Calculated properties

We ran r²SCAN on trigonal AlBiO6Te (P-31c, no. 163) and found that its shear modulus is 78 GPa and its Young's modulus is 200 GPa.
We ran r²SCAN on tetragonal Co5Ti (P4/mmm, no. 123) and found that its shear modulus is 83 GPa and its Young's modulus is 219 GPa.
When La2Ni2S (R-3m) is calculated with PBEsol, the shear modulus is 30 GPa and the Young's modulus is 81 GPa.
When hexagonal Ge3Nd3Y2 (P6_3/mcm, no. 193) is calculated with r²SCAN, the shear modulus is 43 GPa and the Young's modulus is 106 GPa.
When Y3ScSb4 (Pm-3m) is calculated with r2SCAN+rVV10, the shear modulus is 40 GPa and the Young's modulus is 101 GPa.
When orthorhombic ordered Mg0.75Cd0.25S (Cmmm, no. 65) is calculated with r2SCAN+rVV10, the shear modulus is 52 GPa and the Young's modulus is 129 GPa.
When triclinic S5Si3 (P-1, no. 2) is calculated with r2SCAN+rVV10, the shear modulus is 6 GPa and the Young's modulus is 16 GPa.
We ran r²SCAN on hexagonal Hf4Ni3Pd9 (P-6m2, no. 187) and found that its shear modulus is 91 GPa and its Young's modulus is 236 GPa.
When rhombohedral As2Ca3Cd2Se2 (R-3m, no. 166) is calculated with r²SCAN, the shear modulus is 34 GPa and the Young's modulus is 84 GPa.
When orthorhombic Ni6SnW (Pmm2, no. 25) is calculated with r²SCAN, the shear modulus is 77 GPa and the Young's modulus is 207 GPa.
When Ba5Ru2O9I2 (R-3m) is calculated with r2SCAN+rVV10, the shear modulus is 28 GPa and the Young's modulus is 69 GPa.
We ran r²SCAN on rhombohedral BaRuO3 (barium ruthenate) (R-3m, no. 166) and found that its shear modulus is 28 GPa and its Young's modulus is 78 GPa.
When BiMnO5 (C2/c) is calculated with r2SCAN+rVV10, the shear modulus is 13 GPa and the Young's modulus is 35 GPa.
When NaAcS2 (R-3m) is calculated with r²SCAN, the shear modulus is 22 GPa and the Young's modulus is 55 GPa.
In the lab, BN (F-43m) shows a shear modulus of 405 GPa (cubic, polycrystal, 298 K) and a Young's modulus of 900 GPa (cubic). We ran r2SCAN+rVV10 on c-boron nitride and found that its shear modulus is 405 GPa and its Young's modulus is 905 GPa.
We ran r²SCAN on rhombohedral Ca3Mg22ScY3 (R3m, no. 160) and found that its shear modulus is 17 GPa and its Young's modulus is 43 GPa.
We ran r²SCAN on tetragonal CuPt8W (I4/mmm, no. 139) and found that its shear modulus is 83 GPa and its Young's modulus is 225 GPa.
When monoclinic CuLa8Ni3O16 (C2/m, no. 12) is calculated with r2SCAN+U, the shear modulus is 54 GPa and the Young's modulus is 144 GPa.
When triclinic NiP40Si19Zn20 (P1, no. 1) is calculated with r²SCAN, the shear modulus is 52 GPa and the Young's modulus is 132 GPa.
When hexagonal N2NbSc (P6_3/mmc, no. 194) is calculated with r²SCAN, the shear modulus is 203 GPa and the Young's modulus is 491 GPa.
When rhombohedral GaMo6N2Zn3 (R32, no. 155) is calculated with r²SCAN, the shear modulus is 102 GPa and the Young's modulus is 268 GPa.
We ran PBEsol on rhombohedral B2CLa (R-3m, no. 166) and found that its shear modulus is 102 GPa and its Young's modulus is 250 GPa.
When trigonal AlCl4I8SbSn3 (P-3, no. 147) is calculated with r²SCAN, the shear modulus is 3 GPa and the Young's modulus is 9 GPa.
We ran r²SCAN on cubic IrNb6Sn (Pm-3, no. 200) and found that its shear modulus is 85 GPa and its Young's modulus is 224 GPa.